First-principles data

tetragonal ordered NaBeAs0.75P0.25 in I4mm was studied in LDA (VWN) (remark: doubtful: it includes the strain energy of another functional's geometry), where its energy relative to the composition-weighted average of NaBeP and NaBeAs in their P4/nmm forms equals 1.430 meV per atom.